Calculated properties

* gas-phase reaction RuCpEt(CO)2 + SiH4 → RuCpH(CO)2 + SiH3Et: PBE0-D3(BJ)//ωB97M-V (remark: not checked against measurements; oxidative addition wasn't searched) apparent enthalpy barrier of the single step at 298 K, relative to infinitely separated reactants 290.7 kJ/mol
* gas-phase reaction SiCl3(CH2CH2CH3) + SiH(NH2)3 → SiHCl2(CH2CH2CH3) + SiCl(NH2)3, second reactant: a molecular model of a hydride on nitride; surface modeled: silicon nitride: ωB97M-V//ωB97X-D3(BJ) (remark: not checked against measurements) activation enthalpy ΔH‡ at 298 K for the singlet pathway from isolated reactants 123.7 kJ/mol
* gas-phase reaction MoCp2H2 + NH3 → MoCp2H(NH2) + H2: CCSD(T)//PBE0-D3(BJ) (remark: not checked against measurements; the barrier from the reactants' complex may be much higher) apparent enthalpy barrier of the single step at 298 K, relative to infinitely separated reactants 270.5 kJ/mol
* gas-phase silylation reaction TiI4 + Si2H6 → Ti(SiH3)I3 + SiH3I: ωB97M-V//ωB97X-D3(BJ) (remark: not checked against measurements) activation enthalpy ΔH‡ at 298 K for the singlet pathway from isolated reactants 149.1 kJ/mol
* gas-phase reaction Hf(CH3)2Cp2 → Hf(CH2)Cp2 + CH4: PBE0-D3(BJ) (remark: the same calculation in ωB97M-V missed its lab check on main-group barriers; the saddle lies below the separated products) single-step activation enthalpy at 298 K 168.0 kJ/mol, entropy of activation at 298 K and 1 bar for a single step -18 J/(mol K)
* gas-phase reaction P(OMe)3 + NH3 → P(NH2)(OMe)2 + MeOH: ωB97M(2)//PBE0-D3(BJ) (remark: not checked against measurements; the barrier from the reactants' complex may be much higher) apparent enthalpy barrier of the single step at 298 K, relative to infinitely separated reactants 196.8 kJ/mol
* the gas-phase reaction SnI4 + NH3 → SnI3(NH2) + HI: PBE0-D3(BJ)//ωB97M-V (remark: not checked against measurements; the saddle lies below the separated products; the barrier from the reactants' complex may be much higher) apparent enthalpy barrier of the single step at 298 K, relative to infinitely separated reactants 75.6 kJ/mol
* the gas-phase ligand exchange SiH2Cl2 + Al(CH3)3 → SiHCl2CH3 + AlH(CH3)2: r2SCAN-D4//ωB97X-D3(BJ) (remark: not checked against measurements) activation enthalpy ΔH‡ at 298 K for the singlet pathway from isolated reactants 49.0 kJ/mol
* gas-phase reaction of MoBr4 with NH3 giving the oxidative-addition product MoH(NH2)Br4: ωB97M-V//ωB97X-D3(BJ) (remark: this method missed its lab check on activation energies) activation enthalpy ΔH‡ at 298 K for the singlet pathway from isolated reactants 174.0 kJ/mol
* gas-phase reaction SnCl3(NiPr2) → SnHCl3 + iPrN=CMe2: ωB97M-V//PBE0-D3(BJ) (remark: not checked against measurements) single-step enthalpy barrier at 298 K 206.7 kJ/mol, one-step Gibbs energy of the transition state relative to the reactants at 298 K and 1 bar 210 kJ/mol, one-step Gibbs energy of the transition state relative to the reactants at 500 K and 1 bar 211 kJ/mol, one-step Gibbs energy of the transition state relative to the reactants at 700 K and 1 bar 212 kJ/mol
* the gas-phase protolysis SiH2Cl2 + CH3OH → SiH2ClOCH3 + HCl: PBE0-D3(BJ)//ωB97X-D3(BJ) (remark: the same calculation in ωB97M-V missed its lab check on activation energies; part of the path wasn't followed, so the barrier may be higher) activation enthalpy ΔH‡ at 298 K for the singlet pathway from isolated reactants 31.4 kJ/mol
* gas-phase reaction Sn(OEt)2 → Sn(OH)(OEt) + C2H4: ωB97M(2)//PBE0-D3(BJ) (remark: not checked against measurements) single-step enthalpy barrier at 298 K 259.8 kJ/mol
* gas-phase reaction HiPr-amd → CH3CH(CH3)NHC(CH3)NH + CH3CHCH2, HiPr-amd: N,N'-diisopropylacetamidine: r2SCAN-D4//PBE0-D3(BJ) (remark: the same calculation in ωB97M-V missed its lab check on main-group barriers) single-step activation enthalpy at 298 K 248.4 kJ/mol
* the gas-phase oxidative addition IrH(CO)3 + H2 → IrH3(CO)3: PW6B95-D3(BJ)//ωB97X-D3(BJ) (remark: the same calculation in ωB97M-V missed its lab check on activation energies) activation enthalpy ΔH‡ at 298 K for the singlet pathway from isolated reactants 3.3 kJ/mol
* gas-phase reaction SiF3(OiPr) → SiF3(OH) + propene: CCSD(T)//PBE0-D3(BJ) (remark: not checked against measurements) single-step enthalpy barrier at 298 K 233.3 kJ/mol
* gas-phase reaction Ca(OiPr)2 → CaH(OiPr) + Me2CO: ωB97M-V (remark: not checked against measurements; the saddle lies below the separated products) single-step enthalpy barrier at 298 K 117.6 kJ/mol, one-step Gibbs energy of the transition state relative to the reactants at 298 K and 1 bar 116 kJ/mol, one-step Gibbs energy of the transition state relative to the reactants at 500 K and 1 bar 115 kJ/mol, one-step Gibbs energy of the transition state relative to the reactants at 700 K and 1 bar 114 kJ/mol, ΔS‡ (298 K, 1 bar), one step 5 J/(mol K)